Simulation summary

According to HSE06, ZrO2, tetragonal, S.G. P42/nmc, cation sites 12.5% Sc and 6.25% W (stress-free, one quasi-random Zr26Sc4W2O64 cell) (remark: not checked against measurements; the tetragonal cell is distorted, and is tetragonal only on average) has a mean high-frequency relative permittivity of 4.72.